{"formula": "amorphous SiO2 with 4.1 OH per nm²", "case": "MoO2Cl2 adsorbed on a full inhibitor layer of methanesulfonic acid (bound by MeSO3H + OH* → CH3SO3* + H2O; 3.4 per nm²), less one molecule per cell,, 1.45 nm² cell", "xc": "transition-state theory on ωB97M-V//r2SCAN+rVV10", "remark": "not checked against measurements; one patch of a glass that a learned potential made; the slab has a lower form; with estimated vibrations", "Arrhenius activation energy of molecular desorption (400 °C) [eV]": 0.59, "log10 of the rate constant of molecular desorption in s⁻¹ (250 °C)": 10.7, "log10 of the rate constant of molecular desorption in s⁻¹ (400 °C)": 12.0, "log10 of the rate constant of molecular desorption in s⁻¹ (550 °C)": 12.8}
{"formula": "clean ruthenium (0001) surface", "case": "bis(cyclopentadienyl)dimethylhafnium adsorbed, 1.01 nm² cell", "xc": "transition-state theory on optB88-vdW//r2SCAN+rVV10", "remark": "not checked against measurements", "Arrhenius activation energy of molecular desorption (250 °C) [eV]": 1.47, "log10 of the rate constant of molecular desorption in s⁻¹ (150 °C)": 0.3, "log10 of the rate constant of molecular desorption in s⁻¹ (250 °C)": 3.7, "log10 of the rate constant of molecular desorption in s⁻¹ (350 °C)": 5.9, "log10 of the rate constant of molecular desorption in s⁻¹ (450 °C)": 7.5}
{"formula": "clean tungsten (110) surface", "case": "(cyclopentadienyl)tris(dimethylamido)hafnium adsorbed on a full inhibitor layer of methanethiol (bound by MeSH → CH3S* + ½ H2; 8.1 per nm²), 1.48 nm² cell", "xc": "transition-state theory on optB88-vdW//r2SCAN+rVV10", "remark": "not checked against measurements; with estimated vibrations", "Arrhenius activation energy of molecular desorption (250 °C) [eV]": 0.79, "log10 of the rate constant of molecular desorption in s⁻¹ (150 °C)": 9.7, "log10 of the rate constant of molecular desorption in s⁻¹ (250 °C)": 11.5, "log10 of the rate constant of molecular desorption in s⁻¹ (350 °C)": 12.7}
{"formula": "amorphous Si3N4 with 4.3 NH2 and 4.3 NH per nm²", "case": "benzotriazole adsorbed, 1.16 nm² cell", "xc": "transition-state theory on rev-vdW-DF2//r2SCAN+rVV10", "remark": "not checked against measurements; one patch of a glass that a learned potential made; the slab has a lower form", "Arrhenius activation energy of molecular desorption (250 °C) [eV]": 0.92, "log10 of the rate constant of molecular desorption in s⁻¹ (150 °C)": 6.1, "log10 of the rate constant of molecular desorption in s⁻¹ (250 °C)": 8.2, "log10 of the rate constant of molecular desorption in s⁻¹ (350 °C)": 9.7, "log10 of the rate constant of molecular desorption in s⁻¹ (450 °C)": 10.7}
{"formula": "amorphous HfO₂ film surface with an areal OH density of 6.7/nm²", "case": "tetrakis(tert-butoxo)hafnium adsorbed on a full inhibitor layer of (dimethylamino)trimethylsilane (bound by SiMe3(NMe2) + H* → SiC3H9* + C2H7N; 2.5 per nm²), 1.19 nm² cell", "xc": "transition-state theory on optB88-vdW//r2SCAN+rVV10", "remark": "not checked against measurements; crowded by its periodic images; one patch of a glass that a learned potential made; with estimated vibrations", "Arrhenius activation energy of molecular desorption (250 °C) [eV]": 1.29, "log10 of the rate constant of molecular desorption in s⁻¹ (150 °C)": 5.5, "log10 of the rate constant of molecular desorption in s⁻¹ (250 °C)": 8.4, "log10 of the rate constant of molecular desorption in s⁻¹ (350 °C)": 10.4}
{"formula": "TiN(111) covered by a complete O layer continuing the N sublattice, with H on one third of the O atoms", "case": "pyridine adsorbed, 0.93 nm² cell", "xc": "transition-state theory on optB88-vdW//r2SCAN+rVV10", "remark": "not checked against measurements", "Arrhenius activation energy of molecular desorption (250 °C) [eV]": 0.82, "log10 of the rate constant of molecular desorption in s⁻¹ (150 °C)": 6.6, "log10 of the rate constant of molecular desorption in s⁻¹ (250 °C)": 8.5, "log10 of the rate constant of molecular desorption in s⁻¹ (350 °C)": 9.8, "log10 of the rate constant of molecular desorption in s⁻¹ (450 °C)": 10.7}
{"formula": "amorphous Al₂O₃ film surface with an areal OH density of 7.2/nm²", "case": "HfCl4 adsorbed on a full inhibitor layer of aniline (bound by aniline + OH* → C6H6N* + H2O; 4.5 per nm²), less one molecule per cell,, 1.11 nm² cell", "xc": "transition-state theory on ωB97M-V//r2SCAN+rVV10", "remark": "not checked against measurements; one patch of a glass that a learned potential made; the slab has a lower form; with estimated vibrations", "Arrhenius activation energy of molecular desorption (250 °C) [eV]": 1.79, "log10 of the rate constant of molecular desorption in s⁻¹ (150 °C)": -4.3, "log10 of the rate constant of molecular desorption in s⁻¹ (250 °C)": -0.2, "log10 of the rate constant of molecular desorption in s⁻¹ (350 °C)": 2.5}
{"formula": "Mo(110), with half a layer of O in threefold hollows (2×1)", "case": "butanethiol adsorbed, 1.12 nm² cell", "xc": "transition-state theory on r2SCAN+rVV10", "remark": "not checked against measurements", "Arrhenius activation energy of molecular desorption (250 °C) [eV]": 1.36, "log10 of the prefactor of molecular desorption in s⁻¹ (250 °C)": 17.8, "log10 of the rate constant of molecular desorption in s⁻¹ (150 °C)": 1.7, "log10 of the rate constant of molecular desorption in s⁻¹ (250 °C)": 4.8, "log10 of the rate constant of molecular desorption in s⁻¹ (350 °C)": 6.9, "log10 of the rate constant of molecular desorption in s⁻¹ (450 °C)": 8.4}